Computed values

LDA run on rhombohedral Bi2Te3 [R-3m], sheet, 1 layer finished: m_h* (harmonic average over directions) = 0.546 mₑ